DFT results

compound & symmetry & system & measured & functional & remark & net magnetic moment [μB/atom] \\
\hline
FeMoAl & P-3m1 & - & - & DFT (PBEsol) & not the ground state & 0.55 \\
AlCrBi$_2$O$_6$ & #146 & - & - & DFT (r2SCAN) & - & 0.30 \\
BaMn2Sb2 & I4/mmm & +1% uniaxial strain along [100] & - & hybrid DFT (HSE06) & not the ground state & 1.98 \\
NiCs$_2$F$_5$ & #123 & - & - & AM05+U & - & 0.00 \\
CuMnCa$_3$O$_5$ & #44 & - & - & r2SCAN+rVV10 & - & 0.40 \\
antiperovskite tetramanganese nitride & - & - & saturation moment per atom = 0.192 μB (0 K) & DFT (r2SCAN) & - & 2.81 \\
Mg3Sc4Rh & P4/mmm & - & - & DFT (PBEsol) & doubtful & 0.02 \\
Au$_5$Ti & #65 & at 10 GPa & - & BLYP & - & 0.13 \\
cubic manganese hexafluorozirconate & - & +1% biaxial strain in the (001) plane & - & hybrid DFT (HSE06) & - & 0.62 \\
MnSe$_2$ (manganese diselenide) & #194 & - & MnSe2 (P-3m1): saturation moment per atom = 1.3 μB (monolayer, film, approximate, MBE-grown on GaSe-seeded GaAs) & r2SCAN+rVV10 & not the ground state & 1.00 \\
GaZnCo$_6$Ge$_4$ & #191 & - & - & hybrid DFT (HSE06) & doubtful: the cells may be in different spin or electronic states, so their differences needn't come from the stated change & 0.28 \\
Al$_2$Co$_3$Mn & #123 & - & - & r2SCAN+SOC & - & 0.78 \\
ZnPd$_2$V & #69 & - & - & DFT (r2SCAN) & - & 0.00 \\
Ti$_6$CdLi$_2$C$_3$ & #8 & - & - & DFT (PBEsol) & - & 0.06 \\
MnIn2 & P4/mmm & - & - & AM05 & - & 0.95 \\
NiMnCo$_2$B$_2$ & #42 & +1.5% shear strain between [001] and [100] & - & DFT (r2SCAN) & - & 1.08 \\
FeRu$_2$Nb & #139 & - & - & DFT (PBEsol) & - & 1.13 \\
Ti2Au3 & C2/m & - & - & DFT (PBEsol) & - & 0.27 \\
Co$_3$Fe$_2$Mn & #123 & - & - & hybrid DFT (HSE06) & - & 2.38 \\
NiFeP & #189 & +5.4% shear strain between [11-20] and [0001] & - & AM05+SOC & - & 0.42 \\
Ni$_5$Co$_3$ & #10 & - & - & PBEsol+SOC & - & 1.02 \\
GdGaO$_3$ (gadolinium orthogallate) & #161 & - & - & AM05+U+SOC & - & 1.39 \\
VSnSe$_2$Te$_2$ & #156 & - & - & DFT (PBEsol) & - & 0.15 \\
Heusler GaCo$_2$Hf & - & - & saturation moment per atom = 0.135 μB (at 4.2 or 5 K) & WC & - & 0.25 \\
Co$_4$AgNb & #216 & - & - & hybrid DFT (HSE06) & doubtful & 0.90 \\
WCo4Al3 & I4/mmm & - & - & DFT (PBEsol) & - & 0.36 \\
L12-ordered PtFe$_3$ & - & -3% biaxial strain in the (111) plane & unstrained PtFe3 (Cu3Au type, Pm-3m): saturation moment per atom = 2.24 μB (0 K, ordered state) & hybrid DFT (HSE06) & - & 2.45 \\
ZrMnCu$_2$Se$_4$ & #42 & - & - & HISS & - & 0.00 \\
MnFe & #221 & - & - & r2SCAN-L & - & 1.54 \\
MnFr$_2$I$_2$Cl$_4$ & #139 & +1% biaxial strain in the (001) plane, other dimensions held & - & TASK & - & 0.33 \\
β-erbium dihydride & - & -1% biaxial strain in the (110) plane & - & DFT (PBEsol) & - & 0.82 \\
PdNi2Tl & P4/mmm & - & - & hybrid DFT (HSE06) & - & 0.44 \\